r²SCAN+rVV10 on r²SCAN geometries gives brittle cleavage on a (110) plane containing an interstitial hydrogen layer in GaAs (gallium(III) arsenide) [F-43m] (Ga and As outermost on both fracture surfaces, cleaved across a 2.00 Å interplanar gap, 4.4 H atoms/nm² in the plane (1 per primitive planar cell), neutral supercell) (remark: not checked against measurements; the guests' form in the crystal is probably only metastable) a change in rigid work of separation per H atom relative to the pure crystal of -2.07 eV, a maximum traction under rigid separation (estimated at the r2SCAN peak-traction opening) of 11.6 GPa and a relative change in cohesive strength vs. the pure crystal (estimated at the r2SCAN peak-stress separation) of -32.8 %.